Li4Ag2PbBi(11-20) surface in #160, slab thickness = 4.7 Å by DFT (PBEsol) -> average DOS within approximately ±0.2 eV of the Fermi level 0.369 states/eV per atom
Pt2AgCu3(010) surface in #38, slab thickness = 5.5 Å by DFT (PBEsol) (remark: doubtful) -> average DOS within approximately ±0.2 eV of the Fermi level 0.587 states/eV per atom
HfTaSi4(100) surface in #51, slab thickness = 3.6 Å by DFT (LDA) (remark: doubtful) -> average DOS within approximately ±0.2 eV of the Fermi level 0.632 states/eV per atom
MoRu(11-20) surface in #187, slab thickness = 4.1 Å by DFT (PBEsol) -> average DOS within approximately ±0.2 eV of the Fermi level 1.326 states/eV per atom